Computed values

[PBE0-D3(BJ)] gaseous GeMe(NMe2)3: Ge-C distance (centre to ligand) = 1.941 Å, Ge-N distance (centre to ligand) = 1.837 Å, intrinsic atomic orbital charge on the central Ge = 1.24 e, Bader charge on the central Ge = 2.05 e
[ωB97X-D3(BJ)] gaseous GeMe3(OSiMe3)⁺, doublet, cation of: trimethyl(trimethylsiloxy)germane: Ge-C distance (center to ligand) = 1.933 Å, Ge-O distance = 1.863 Å, smallest C-Ge-C angle = 114 degrees, largest C-Ge-C angle = 115 degrees, smallest C-Ge-O angle = 103 degrees, largest C-Ge-O angle = 104 degrees
[ωB97X-D3(BJ)] gaseous GeMeCl2, name: dichloro(methyl)germanium: Ge-C distance = 1.957 Å, Ge-Cl distance (center to ligand) = 2.156 Å, C-Ge-Cl angle = 108 degrees, Cl-Ge-Cl angle = 107 degrees
[ωB97X-D3(BJ)] gaseous GeEt3⁺, singlet, cation of: triethylgermanium: Ge-C distance (center to ligand) = 1.918 Å, C-Ge-C angle = 120 degrees
[ωB97X-D3(BJ)] gaseous GeMe2(NMe2)⁺, singlet, cation of: (dimethylamido)dimethylgermanium: Ge-C distance (center to ligand) = 1.913 Å, Ge-N distance = 1.747 Å, C-Ge-C angle = 126 degrees, C-Ge-N angle = 117 degrees
[PBE0-D3(BJ)] gaseous GeMe3(dmae), dmae: 2-dimethylaminoethoxo: Ge-C distance (centre to ligand) = 1.943 Å, Ge-O distance (centre to ligand) = 1.795 Å, Ge-N distance (centre to ligand) = 3.388 Å, intrinsic atomic orbital charge on the central Ge = 1.21 e, Bader charge on the central Ge = 1.83 e
[ωB97X-D3(BJ)] gaseous GeMe3(OPh)⁺, doublet, cation of: trimethyl(phenoxy)germane: Ge-C distance (center to ligand) = 1.929 Å, Ge-O distance = 1.937 Å, smallest C-Ge-C angle = 115 degrees, largest C-Ge-C angle = 117 degrees, smallest C-Ge-O angle = 98 degrees, largest C-Ge-O angle = 104 degrees
[PBE0-D3(BJ)] gaseous Ge(tBu)Cl3: Ge-C distance (centre to ligand) = 1.963 Å, Ge-Cl distance (centre to ligand) = 2.142 Å, intrinsic atomic orbital charge on the central Ge = 0.99 e, Bader charge on the central Ge = 1.80 e
[PBE0-D3(BJ)] gaseous GeMe3I: Ge-C distance (centre to ligand) = 1.941 Å, Ge-I distance (centre to ligand) = 2.548 Å, intrinsic atomic orbital charge on the central Ge = 0.91 e, Bader charge on the central Ge = 1.51 e
[ωB97X-D3(BJ)] gaseous GeMe3(NHtBu)⁺, doublet, cation of: (tert-butylamino)trimethylgermane: Ge-C distance (center to ligand) = 1.933 Å, Ge-N distance = 1.986 Å, smallest C-Ge-C angle = 114 degrees, largest C-Ge-C angle = 116 degrees, smallest C-Ge-N angle = 100 degrees, largest C-Ge-N angle = 106 degrees
[ωB97X-D3(BJ)] gaseous GeEtCl, name: chloro(ethyl)germanium: Ge-C distance (center to ligand) = 1.981 Å, Ge-Cl distance = 2.192 Å, C-Ge-Cl angle = 96 degrees
[ωB97X-D3(BJ)] gaseous GeMe(OH)⁻, doublet, anion of: hydroxo(methyl)germanium: Ge-C distance = 2.032 Å, Ge-O distance = 1.900 Å, C-Ge-O angle = 92 degrees
[ωB97X-D3(BJ)] gaseous GeMe2I, name: iododimethylgermanium: Ge-C distance (center to ligand) = 1.961 Å, Ge-I distance = 2.510 Å, C-Ge-C angle = 111 degrees, C-Ge-I angle = 107 degrees
[PBE0-D3(BJ)] gaseous GeMe3(OSiH3): Ge-C distance (centre to ligand) = 1.942 Å, Ge-O distance (centre to ligand) = 1.794 Å, intrinsic atomic orbital charge on the central Ge = 1.23 e, Bader charge on the central Ge = 1.84 e
[PBE0-D3(BJ)] gaseous GeMe3(OCH2CF3): Ge-C distance (centre to ligand) = 1.943 Å, Ge-O distance (centre to ligand) = 1.811 Å, intrinsic atomic orbital charge on the central Ge = 1.21 e, Bader charge on the central Ge = 1.82 e
[ωB97X-D3(BJ)] gaseous GeMe3F, name: fluorotrimethylgermane: Ge-C distance (center to ligand) = 1.939 Å, Ge-F distance = 1.763 Å, C-Ge-C angle = 113 degrees, C-Ge-F angle = 105 degrees